Computed values

compound, system, method, remark, result
"loss of one H atom from adsorbed CHNH2 to the Ru(10-11) surface, leaving CNH2* and H*", -, r²SCAN+rVV10//rev-vdW-DF2, the same calculation in rev-vdW-DF2 missed its lab check, activation barrier from the adsorbed reactant 0.34 eV
reaction MoO2(acac)2* → MoO(acac)2* + O* on Mo(110) precovered with 3.4 C2H5 per nm², "1.75 nm² cell, acac: acetylacetonate", optB88-vdW//rev-vdW-DF2, the same calculation in rev-vdW-DF2 missed its lab check on clean surfaces' barriers, activation barrier from the adsorbed reactant 0.66 eV; energy of the transition state relative to the gas-phase reactant -4.53 eV
the reaction SiCl3N(CH3)2* → N(CH3)2* + SiCl3* on Ni-terminated δ-Ni2Si(100) (axes b < a < c), -, r²SCAN+rVV10//rev-vdW-DF2, the same calculation in rev-vdW-DF2 missed its lab check; DFT didn't follow the whole path, activation barrier from the adsorbed reactant 0.98 eV; energy of the transition state relative to the gas-phase reactant -0.72 eV
reaction cyclo[CH(SiH3)CHCHCHCH]* → cyclo[CH(SiH2)CHCHCHCH]* + H* on Si-terminated CoSi2(111), -, optB88-vdW//rev-vdW-DF2, the same calculation in rev-vdW-DF2 missed its lab check; DFT didn't follow the whole path, activation barrier from the adsorbed reactant 0.81 eV; energy of the transition state relative to the gas-phase reactant 0.00 eV
the reaction AlClI2* → AlI2* + Cl* on Al/Ni-terminated NiAl(110), -, rev-vdW-DF2, this method missed its lab check; a pose with a barely broken bond is lower, activation barrier from the adsorbed reactant 0.42 eV
"loss of one H atom from adsorbed CCHCHCHC to the Ir(211) surface, leaving CCHCHCC* and H*", -, rev-vdW-DF2, this method missed its lab check, activation barrier from the adsorbed reactant 0.83 eV
reaction Al(hfac)(CH3)2* → Al(hfac)(CH3)* + CH3* on Rh(111), hfac: hexafluoroacetylacetonate, optB88-vdW//rev-vdW-DF2, "the same calculation in rev-vdW-DF2 missed its lab check; a bond is so stretched that an adsorbate may be little more than its pieces; the barrier may be far too high, as the path may not begin at the reactant's lowest pose; the path may not begin at the reactant's pose", activation barrier from the adsorbed reactant 0.28 eV
the reaction Al(C2H5)Cl* → AlCl* + C2H5* on Al-terminated θ-CuAl2(001), -, optB88-vdW//rev-vdW-DF2, the same calculation in rev-vdW-DF2 missed its lab check, activation barrier from the adsorbed reactant 0.56 eV
"loss of one O atom from adsorbed HCO to the Cu(111) surface, leaving CH* and O*", -, rev-vdW-DF2, this method missed its lab check, activation barrier from the adsorbed reactant 1.52 eV
elementary step SiI3OC(CH3)(CHC(CH3)(O))* → SiI2OC(CH3)(CHC(CH3)(O))* + I* over the Ni/Si-terminated NiSi(111) slab, -, rev-vdW-DF2, "this method missed its lab check; a lower, chelated state may have been missed; the barrier may be too low, as DFT didn't follow the whole path", activation barrier from the adsorbed reactant 0.06 eV
CH2NH* dissociation to CH2* + NH* on β-Mo2N(001) (Mo/N termination), -, rev-vdW-DF2, this method missed its lab check, activation barrier from the adsorbed reactant 1.61 eV; energy of the transition state relative to the gas-phase reactant -0.92 eV
Pt(CH3)2* → Pt(CH3)* + CH3* on Si-terminated PtSi(011) (b < a < c), -, rev-vdW-DF2, "this method missed its lab check; a pose with a barely broken bond is lower; the barrier may be too low, as DFT didn't follow the whole path; an earlier saddle may be higher", activation barrier from the adsorbed reactant 0.00 eV
reaction cyclo[CH2CH2CH2CHCH2CH2CHCH]* → cod* + H* on Si-terminated IrSi(011) (axes b < a < c), "cod: 1,5-cyclooctadiene", RPBE//rev-vdW-DF2, -, activation barrier from the adsorbed reactant 1.13 eV
CH3C(CH)N* dissociation to CH3CCH* + N* on the CoSi(100) surface exposing both Co and Si, -, rev-vdW-DF2, this method missed its lab check, activation barrier from the adsorbed reactant 1.51 eV
reaction Ti(cyclo[CCHCHCHCH])* → Ti* + cyclo[CCHCHCHCH]* on Al-terminated γ-TiAl(110), -, RPBE//rev-vdW-DF2, -, activation barrier from the adsorbed reactant 2.19 eV
reaction chain-C6* → CCCC* + C2* on Si-terminated MnP-type RhSi(011) (axes b < a < c), chain-C6: a chain of bare carbon atoms, RPBE//rev-vdW-DF2, -, activation barrier from the adsorbed reactant 1.99 eV
HN(CH3)2* → N(CH3)2* + H* on the Al-terminated RuAl(100) surface, -, optB88-vdW//rev-vdW-DF2, the same calculation in rev-vdW-DF2 missed its lab check, activation barrier from the adsorbed reactant 1.00 eV; energy of the transition state relative to the gas-phase reactant -0.17 eV
dissociation of adsorbed SiHBr2 into SiHBr* and Br* on Si-terminated t-MoSi2(112) (tetragonal), -, optB88-vdW//rev-vdW-DF2, the same calculation in rev-vdW-DF2 missed its lab check; the saddle is mainly another motion than the bond's breaking, activation barrier from the adsorbed reactant 0.25 eV